First-principles data

- Ru2SrO6 in P-31m, +1.5% shear, axes [1-100] and [0001]: r²SCAN wavenumber of the lowest-lying optical phonon at the Brillouin zone centre (negative if imaginary) 103.2 cm-1
- Sr2YScAg4Zn2 in C222: HSE wavenumber of the lowest-lying optical phonon at the Brillouin zone centre (negative if imaginary) 21.58 cm-1
- CoW2Ta3 in P4/mmm: HSE wavenumber of the lowest-lying optical phonon at the Brillouin zone centre (negative if imaginary) 66.74 cm-1
- SrCuGa in P63/mmc: HSE wavenumber of the lowest-lying optical phonon at the Brillouin zone centre (negative if imaginary) 67.17 cm-1
- NiPdBaSi in R3m: MACE-MPA-0 (machine-learned potential) wavenumber of the lowest-lying optical phonon at the Brillouin zone centre (negative if imaginary) 48.36 cm-1
- InCaSeS in R3m: r²SCAN wavenumber of the lowest-lying optical phonon at the Brillouin zone centre (negative if imaginary) 73.53 cm-1
- PtMo5 in Cmmm: HSE wavenumber of the lowest-lying optical phonon at the Brillouin zone centre (negative if imaginary) -36.07 cm-1
- H2InI5 in P1: r2SCAN+D3(BJ) wavenumber of the lowest-lying optical phonon at the Brillouin zone centre (negative if imaginary) 27.37 cm-1
- SnZn2 in Fm-3m: HSE wavenumber of the lowest-lying optical phonon at the Brillouin zone centre (negative if imaginary) 110.3 cm-1
- Zn6S3Se2Te in P-4m2: GGA-PBEsol wavenumber of the lowest-lying optical phonon at the Brillouin zone centre (negative if imaginary) 43.77 cm-1
- Sr2MnO3 in Immm: GGA-PBEsol wavenumber of the lowest-lying optical phonon at the Brillouin zone centre (negative if imaginary) 126.5 cm-1
- SiPdGe in P-62m: GGA-PBEsol wavenumber of the lowest-lying optical phonon at the Brillouin zone centre (negative if imaginary) -74.21 cm-1